[PBEsol] trigonal Ca2TeF2 (P-3m1), biaxial ε_∥ = -0.5%, (11-20) plane: energy difference ΔE with respect to the unstrained lattice = 0.327 meV per atom, average of the two in-plane principal stresses (tension taken as positive) = -0.520 GPa
[PBEsol] monoclinic SnCdSSe (P2/m), biaxial ε_∥ = -2.4%, (001) plane: energy difference ΔE with respect to the unstrained lattice = 7.295 meV per atom, average of the two in-plane principal stresses (tension taken as positive) = -2.146 GPa
[MACE-MPA-0 (machine-learned potential)] CaCu2O3 (Pmmn), +1% biaxial strain in the (001) plane, other dimensions held: energy difference ΔE with respect to the unstrained lattice = 1.902 meV per atom, average of the two in-plane principal stresses (tension taken as positive) = 2.352 GPa
[MACE-MPA-0 (machine-learned potential)] orthorhombic Sc6AlGaO2 (Fmmm), under uniaxial strain of -1% in the [010] direction: energy difference ΔE with respect to the unstrained lattice = 0.695 meV per atom, axial stress under uniaxial loading (tensile positive) = -1.294 GPa
[MACE-MPA-0 (machine-learned potential)] monoclinic La4Pt2Pd2As3P (C2), biaxial ε_∥ = +1%, (001) plane: energy difference ΔE with respect to the unstrained lattice = 2.827 meV per atom, average of the two in-plane principal stresses (tension taken as positive) = 1.972 GPa
[LDA] hexagonal CsRbLa2O4 (P-6m2), under uniaxial strain of -1% in the [1-100] direction: energy difference ΔE with respect to the unstrained lattice = 0.827 meV per atom, axial stress under uniaxial loading (tensile positive) = -1.330 GPa
[MACE-MPA-0+D3(BJ) (machine-learned potential)] 51R-SiC, +3.6% strain along the [0001] axis, no transverse cell relaxation: energy difference ΔE with respect to the unstrained lattice = 22.17 meV per atom, axial stress under uniaxial loading (tensile positive) = 18.40 GPa
[r²SCAN+D3(BJ)] trigonal AgGaP2Se6 (P-31c), biaxial ε_∥ = +1%, (0001) plane: energy difference ΔE with respect to the unstrained lattice = 1.808 meV per atom, average of the two in-plane principal stresses (tension taken as positive) = 1.284 GPa